Simulation summary

- H:3C-SiC(001) (2×1 reconstruction), reaction NH2(g) + H* → NH3(g) (abstraction by a radical) at a surface Si atom, A = 1.52 nm² per surface cell: r2SCAN+rVV10 d(N–H) at the TS (bond formed) 1.71 Å, R(Si-H) in the transition-state geometry, bond broken 1.54 Å, minimum possible magnitude of the imaginary frequency at the saddle point 277 cm⁻¹
- α-cristobalite SiO₂(101) at a hydroxyl coverage of 4.9 nm⁻² (one OH per silanol Si), reaction O-SiH2(NHtBu)* + NH2 → O-SiH(NHtBu)* + NH3 (hydrogen abstraction by a radical; following O-H* + SiH2(NHtBu)2 → O-SiH2(NHtBu)* + tBuNH2; the grafted Si is bonded to one O of the surface), in-plane supercell area of 1.63 nm²: r2SCAN+rVV10 TS bond length of the new N-H bond 1.59 Å, saddle-point distance R(Si···H) of the bond broken in the reaction 1.57 Å, lower limit on ν_i of the TS imaginary mode 374 cm⁻¹